Within r2SCAN meta-GGA, BaNi4P2 (No. 166) is found to have a shear modulus of 29.0 GPa, a Young's modulus of elasticity of 80.5 GPa, a lateral contraction ratio ν of 0.39, a density of 6.77 g/cm^3, a bulk modulus of 120 GPa and a universal elastic anisotropy (A_U) of 31. V4O9 (Pnma) was studied in r²SCAN+U, where its shear modulus equals 46.5 GPa, its Young's modulus of elasticity equals 123 GPa, its lateral contraction ratio ν equals 0.32, its density equals 3.82 g/cm^3, its bulk modulus equals 110 GPa and its universal elastic anisotropy (A_U) equals 1.2. Experimentally, it has a density of 3.77 g/cm³ (orthorhombic, X-ray density).